Simulation summary

crystal	case	method	remark	reaction energy of the ligand's uptake [eV]
F-terminated m-HfO2(-111) (18.3 F nm⁻²)	reaction Hf* + F* + CF3COOH(g) → Hf(CF3COO)* + HF(g) at a top Hf atom (originally bonded to 6 F; already out on the surface, 6.3 Å from its lattice site), rebuilt surface geometry, in-plane cell area 1.31 nm²	r2SCAN+rVV10	not checked against measurements; the surface has many rebuilt forms, and lower ones may exist; the surface is metastable, as it has a lower form	-0.38